First-principles data

HSE06-D3(BJ)//r2SCAN+rVV10 predicts that the reaction BuCCH → C6H10(HO)* (in which the surface's Si-O bond parts, with what it took from the surface in brackets; BuCCH = 1-hexyne) on a-SiO2 (4.1 OH/nm²) (1.45 nm² cell) (remark: r2SCAN+rVV10 missed its lab check on barriers; one patch of a glass that a learned potential made; the slab has a lower form) has an ETS − EIS, with the adsorbed state as initial state (IS) of 2.54 eV and an ETS − E(separated reactants) of 1.52 eV. r2SCAN+rVV10 predicts that the etch step (*Si)2(*SiH)SiF + H2O(g) → (*Si)(*SiH)SiF(OH) + *SiH (H2O breaking the Si-Si back bond) on Si(100)-(2×1) slab fully H-capped at the dimers, one H per dimer atom (1.18 nm² cell) (remark: this method missed its lab check on barriers) has a forward activation barrier starting from the adsorbed reactant of 1.40 eV, a transition-state energy vs. reactants at infinite separation of 1.05 eV, a transition-state energy relative to the final state, ETS − EFS of 1.49 eV and an overall barrier (largest rise from any state to a later one) of 1.40 eV.